First-principles data

Ba4SbPO [I4mm, tetragonal], mobile electrons
functional: HSE06 + SOC
Seebeck coefficient at 300 K (doping 1e+18 per cm³): -351 μV/K
Seebeck coefficient at 300 K (doping 1e+19 per cm³): -168 μV/K
Seebeck coefficient at 300 K (doping 1e+20 per cm³): -49 μV/K

C12H24MgO2 [P-1, triclinic], valence-band holes
functional: HSE06 + SOC
remark: The holes are so heavy that they may hop rather than move in bands, which the calculation assumes
Seebeck coefficient at 300 K (doping 1e+18 per cm³): 690 μV/K
Seebeck coefficient at 300 K (doping 1e+19 per cm³): 491 μV/K
Seebeck coefficient at 300 K (doping 1e+20 per cm³): 291 μV/K
Seebeck coefficient at 300 K (doping 1e+21 per cm³): 68 μV/K

Ba6HfO8 [Fm-3m, cubic], valence-band holes
functional: HSE06 + SOC
Seebeck coefficient at 300 K (doping 1e+18 per cm³): 646 μV/K
Seebeck coefficient at 300 K (doping 1e+19 per cm³): 450 μV/K
Seebeck coefficient at 300 K (doping 1e+20 per cm³): 274 μV/K
Seebeck coefficient at 300 K (doping 1e+21 per cm³): 134 μV/K

luzonite Ga3AlAs4 [P-43m], electrons
functional: HSE06 + SOC
Seebeck coefficient at 300 K (doping 1e+18 per cm³): -221 μV/K
Seebeck coefficient at 300 K (doping 1e+19 per cm³): -133 μV/K
Seebeck coefficient at 300 K (doping 1e+20 per cm³): -64 μV/K

C10H10LiNO3 [C2, monoclinic], mobile electrons
functional: r2SCAN + SOC
Seebeck coefficient at 300 K (doping 1e+18 per cm³): -733 μV/K
Seebeck coefficient at 300 K (doping 1e+19 per cm³): -534 μV/K
Seebeck coefficient at 300 K (doping 1e+20 per cm³): -335 μV/K
Seebeck coefficient at 300 K (doping 1e+21 per cm³): -126 μV/K

Y3InO6 [Cmc21, orthorhombic], valence-band holes
functional: HSE06 + SOC
Seebeck coefficient at 300 K (doping 1e+18 per cm³): 709 μV/K
Seebeck coefficient at 300 K (doping 1e+19 per cm³): 510 μV/K
Seebeck coefficient at 300 K (doping 1e+20 per cm³): 313 μV/K
Seebeck coefficient at 300 K (doping 1e+21 per cm³): 127 μV/K

matlockite-type SrBrF, valence-band holes
functional: r2SCAN + SOC
Seebeck coefficient at 300 K (doping 1e+18 per cm³): 654 μV/K
Seebeck coefficient at 300 K (doping 1e+19 per cm³): 457 μV/K
Seebeck coefficient at 300 K (doping 1e+20 per cm³): 268 μV/K
Seebeck coefficient at 300 K (doping 1e+21 per cm³): 120 μV/K

tetragonal AgGaS2, valence-band holes
functional: r2SCAN + SOC
Seebeck coefficient at 300 K (doping 1e+18 per cm³): 557 μV/K
Seebeck coefficient at 300 K (doping 1e+19 per cm³): 364 μV/K
Seebeck coefficient at 300 K (doping 1e+20 per cm³): 206 μV/K
Seebeck coefficient at 300 K (doping 1e+21 per cm³): 101 μV/K

Ca3CoScO6 [R-3c, rhombohedral], mobile electrons
functional: r2SCAN+U + SOC
remark: The electrons are so heavy that they may hop rather than move in bands, which the calculation assumes
Seebeck coefficient at 300 K (doping 1e+18 per cm³): -841 μV/K
Seebeck coefficient at 300 K (doping 1e+19 per cm³): -642 μV/K
Seebeck coefficient at 300 K (doping 1e+20 per cm³): -444 μV/K
Seebeck coefficient at 300 K (doping 1e+21 per cm³): -246 μV/K

BaSn3Te4 [Cmmm, orthorhombic], valence-band holes
functional: r2SCAN + SOC
remark: The undoped crystal's own electrons and holes change the coefficient by 10 μV/K or more up to 10¹⁸ per cm³ at 600 K and up to 10¹⁹ at 900 K, and the second set's often at heavier doping and lower temperature too. Those values, of which some even have their sign reversed, hang on the gap, and on giving electrons and holes the same relaxation time. r2SCAN usually makes a gap too narrow. HSE06 gives these bands a gap of 0.41 eV
Seebeck coefficient at 300 K (doping 1e+18 per cm³): 198 μV/K
Seebeck coefficient at 300 K (doping 1e+19 per cm³): 97 μV/K
Seebeck coefficient at 300 K (doping 1e+20 per cm³): 103 μV/K
Seebeck coefficient at 300 K (doping 1e+21 per cm³): 52 μV/K

Cu2CdSnTe2Se2 [Fmm2], electrons
functional: r2SCAN + SOC
remark: The undoped crystal's own electrons and holes change the coefficient by 10 μV/K or more up to 10¹⁹ per cm³ at 300 K, up to 10¹⁹ at 600 K and up to 10²⁰ at 900 K, and the second set's often at heavier doping and lower temperature too. Those values hang on the overlap, and on giving electrons and holes the same relaxation time. r2SCAN can close a real gap. HSE06 gives these bands a gap of 0.39 eV
Seebeck coefficient at 300 K (doping 1e+18 per cm³): -24 μV/K
Seebeck coefficient at 300 K (doping 1e+19 per cm³): -73 μV/K
Seebeck coefficient at 300 K (doping 1e+20 per cm³): -43 μV/K

LaSe2 [P21/c], electrons
functional: r2SCAN + SOC
remark: The undoped crystal's own electrons and holes change the coefficient by 10 μV/K or more up to 10¹⁸ per cm³ at 600 K and up to 10¹⁹ at 900 K, and the second set's often at heavier doping and lower temperature too. Those values, of which some even have their sign reversed, hang on the gap, and on giving electrons and holes the same relaxation time. r2SCAN usually makes a gap too narrow. HSE06 gives these bands a gap of 0.66 eV
Seebeck coefficient at 300 K (doping 1e+18 per cm³): -384 μV/K
Seebeck coefficient at 300 K (doping 1e+19 per cm³): -197 μV/K
Seebeck coefficient at 300 K (doping 1e+20 per cm³): -62 μV/K